[DFT-r2SCAN] chalcopyrite BeGeN₂, (111) face (remark: may be polar): surface energy = 2.88 J/m2
[DFT-r2SCAN] D024 TiNi₃, (101̄1) face, spin polarisation off: surface energy = 2.68 J/m2
[DFT-r2SCAN] ZrNb₂Fe₉ in R3̄m, (112̄6) face: surface energy = 2.49 J/m2
[r2SCAN+rVV10] Y₃Zr₂Sb₃ in P6₃/mcm, (112̄2) face: surface energy = 1.43 J/m2
[r2SCAN+U] Ni₅ZrO₄(BO₃)₂ in Pmc2₁, (120) face: surface energy = 1.03 J/m2
[DFT-r2SCAN] Ta₃Fe₃AlSi₅ in Immm, (101) face: surface energy = 2.40 J/m2
[r2SCAN+rVV10] Cu₃NbTe₂Se₂ in Cmm2, (010) face: surface energy = 0.75 J/m2
[DFT-r2SCAN] MoF₃ in R3̄c, (011̄2) face (remark: may be polar): surface energy = 1.01 J/m2
[DFT-r2SCAN] Ho₅Os₂Te₂ in Cmce, (100) face: surface energy = 0.31 J/m2
[DFT-r2SCAN] Hf2Ni6Pt in C2/m, (010) surface, no spin: surface energy = 2.32 J/m2
[DFT-r2SCAN] C14 Laves phase BaMg₂, (112̄2) face: surface energy = 0.55 J/m2
[DFT-r2SCAN] Ni₂ZnSi₂ in P3̄m1, (022̄1) face, spin polarisation off: surface energy = 1.51 J/m2
[DFT-r2SCAN] AgPSe in Pnma, (010) face: surface energy = 0.28 J/m2
[r2SCAN+rVV10] ordered CdSe₀.₇₅S₀.₂₅ in Pmn2₁, (210) face: surface energy = 0.45 J/m2
[DFT-PBEsol] TbDy₂Pd in Pnma, (110) face: surface energy = 1.20 J/m2
[DFT-r2SCAN] Er₃GeN₂ in P6₃/mmc, (202̄1) face: surface energy = 1.38 J/m2
[DFT-r2SCAN] half-Heusler ZrPdSn, (210) face: surface energy = 1.85 J/m2
[r2SCAN+rVV10] Cs3SbI in C2/m, (110) surface: surface energy = 0.19 J/m2
[DFT-r2SCAN] V₃Si₂O₈ in P2₁/c, (102) face: surface energy = 1.04 J/m2
[DFT-r2SCAN] Hf₁₄ZrWO₃₂ in P1, (101̄) face: surface energy = 1.60 J/m2
[DFT-r2SCAN] Fe₂P₂O₇ in P1̄, (010) face: surface energy = 0.64 J/m2
[DFT-r2SCAN] Ca4CeN4 in C2/m, (31-2) surface: surface energy = 0.70 J/m2
[r2SCAN+rVV10] Sr₅Ta₄O₁₅ in P3̄m1, (011̄2) face: surface energy = 1.36 J/m2
[DFT-r2SCAN] Co₃Pd in P6₃/mmc, (0001) face: surface energy = 2.04 J/m2